Simulation summary

At the DFT (PBE) level, a (110)-oriented film of NiAl (nickel monoaluminide) (about 12 Å thick, with Cu for the outermost Al) shows a work function of 4.76 eV.
According to DFT (PBEsol), a neutral Si vacancy in 3R-CaSi2 (R-3m) (under -1.2% of biaxial strain in the (0001) plane, 48-atom cell) has a mean outward shift of the defect site's first shell of neighbours of -0.119 Å and a largest shift of a host atom of 0.122 Å.
According to DFT (PBEsol), a (11-20)-oriented surface of TaMoN2 (P3m1) (7.7 Å film) has a mean distance to the nearest neighbour of 1.987 Å, a distance between the film's outermost nuclei of 6.752 Å and a shortest distance between two atoms of 1.930 Å.
According to PET-MAD-S 1.6 (machine-learned potential), In4AlAs2Sb3 (Cm) has an elastic Debye temperature of 219.9 K.
According to DFT (PBEsol), Ag4Al3GaO8 (R-3m) has a computed band gap of 1.30 eV.
At the PET-OMat-S (machine-learned potential) level, Al5P3As2 (Imm2) shows a lowest optical phonon at the zone centre (negative if imaginary) of 80.88 cm⁻¹.
At the DFT (PBEsol) level, Al substituting for Ge in GeSiO4 (C2221) (1 in 4) shows a net spin moment of the cell of 0.999 μB and a largest spin moment on one atom of 0.141 μB.
At the DFT (PBE) level, Mg3ZnO4 (P-43m) shows a volume of 12.2 Å³/atom.
At the rev-vdW-DF2 level, an isolated sheet of LiSbO2 (P4mm) (2 layers) shows an ionization potential of 4.87 eV.
At the HSE06@PBE level, the (11-20) surface of MgZnO2 (P3m1) (4.9 Å film) shows an electron affinity of 3.17 eV.
At the optB86b-vdW level, Au2InGa2 (P63/mmc) shows a density of states within about 0.4 eV of the Fermi level of 0.346 states/eV per atom.
At the DFT (PBE) level, a (11-20)-oriented surface of AgCuBr2 (R3m) (4.2 Å film) shows an ionization potential of 5.02 eV.
At the HSE06@PBE level, the (010) surface of HfO2 (Pca21) (5.0 Å film) shows an ionization potential of 8.39 eV.
At the DFT (PBE) level, a (0 0 1)-oriented surface of cubic ruthenium diselenide (8.9 Å film) (remark: doubtful: it includes the strain energy of another functional's geometry) shows a surface energy of 0.96 J/m2.
According to PET-OMAD-S (machine-learned potential), Mg6AsP2Br3 (R32) has a bulk modulus of 44 GPa.
At the DFT (PBE) level, SrAl4 (I4/mmm) shows a volume of 22.4 Å³/atom.